formula & symmetry & case & theory & remark & migration barrier for diffusion within the (010) plane (without zero-point energy) [eV] & migration barrier for diffusion within the (010) plane (with zero-point energy from r2SCAN) [eV] \\
\hline
orthorhombic molybdenum carbide Mo$_2$C & Pbcn, #60 & diffusion of interstitial Cl & RPBE on rescaled r²SCAN geometries & not checked against measurements; the lowest interstitial has a host atom off its site, which may take a high barrier to reach; in the undisturbed crystal it would dissolve less, bind to vacancies more strongly and perhaps move faster; the small cell strains the saddle, raising its energy; reaching this path from the most stable site may cost more & 2.20 & 2.18 \\
orthorhombic titanium silicide TiSi$_2$ & Cmcm, #63 & diffusion of interstitial He & RPBE on rescaled r²SCAN geometries & not checked against measurements; the barrier within one plane is at rougher settings; reaching this path from the most stable site may cost more & 1.07 & 1.03 \\